First-principles data

At the DFT-r2SCAN level, NdFe2Si2 in I4/mmm shows a shear modulus G of 70.2 GPa, a Young's modulus of 176 GPa, a lateral contraction ratio ν of 0.26, a ρ of 6.29 g/cm3, a bulk modulus of 121 GPa and an AU of 0.27.
According to DFT-r2SCAN, PrMgGa in P6̄2m has a shear modulus G of 41.7 GPa, a Young's modulus of 101 GPa, a lateral contraction ratio ν of 0.21, a ρ of 5.27 g/cm3, a bulk modulus of 57.6 GPa and an AU of 0.39.
At the DFT-r2SCAN level, Sc3HfCu4 in R-3m shows a shear modulus G of 46.4 GPa, a Young's modulus of 121 GPa, a lateral contraction ratio ν of 0.31, a ρ of 6.98 g/cm3, a bulk modulus of 106 GPa and an AU of 0.21.
According to DFT-r2SCAN, V₂Ni₉Sn in P4/mmm has a shear modulus G of 93.3 GPa, a Young's modulus of 244 GPa, a lateral contraction ratio ν of 0.31, a ρ of 9.04 g/cm3, a bulk modulus of 213 GPa and an AU of 0.46.
According to DFT-r2SCAN, Zr₄Zn₃Al in P4/mmm has a shear modulus G of 39.6 GPa, a Young's modulus of 106 GPa, a lateral contraction ratio ν of 0.34, a ρ of 6.58 g/cm3, a bulk modulus of 109 GPa and an AU of 4.5.
At the DFT-r2SCAN level, BaLa₂Ga₆ in P6/mmm shows a shear modulus G of 45.9 GPa, a Young's modulus of 110 GPa, a lateral contraction ratio ν of 0.20, a ρ of 6.06 g/cm3, a bulk modulus of 60.0 GPa and an AU of 0.08.
According to DFT-r2SCAN, ZrRh₄Zn₃ in P4/mmm has a shear modulus G of 79.2 GPa, a Young's modulus of 209 GPa, a lateral contraction ratio ν of 0.32, a ρ of 10.2 g/cm3, a bulk modulus of 192 GPa and an AU of 0.29.
According to DFT-r2SCAN, Ca3Al2P4 in C2/c has a shear modulus G of 39.5 GPa, a Young's modulus of 97.8 GPa, a lateral contraction ratio ν of 0.24, a ρ of 2.47 g/cm3, a bulk modulus of 61.3 GPa and an AU of 0.34. In experiments on it, the density is 2.474 g/cm³ (monoclinic, 200 K, calculated from X-ray cell).
According to DFT-r2SCAN, Mg2ScO2(BO3) in Pbam has a shear modulus G of 91.5 GPa, a Young's modulus of 230 GPa, a lateral contraction ratio ν of 0.26, a ρ of 3.40 g/cm3, a bulk modulus of 157 GPa and an AU of 0.61.
According to DFT-r2SCAN, AgScSbS₄ in Imma has a shear modulus G of 21.5 GPa, a Young's modulus of 58.4 GPa, a lateral contraction ratio ν of 0.36, a ρ of 4.22 g/cm3, a bulk modulus of 67.5 GPa and an AU of 0.64.
According to r2SCAN+rVV10, Hf₂ZrS₆ in C2/m has a shear modulus G of 20.5 GPa, a Young's modulus of 51.8 GPa, a lateral contraction ratio ν of 0.27, a ρ of 5.12 g/cm3, a bulk modulus of 27.1 GPa and an AU of 13.
According to r2SCAN+rVV10, Na2AuSb in Cmcm has a shear modulus G of 16.3 GPa, a Young's modulus of 41.4 GPa, a lateral contraction ratio ν of 0.27, a ρ of 6.03 g/cm3, a bulk modulus of 29.6 GPa and an AU of 1.5.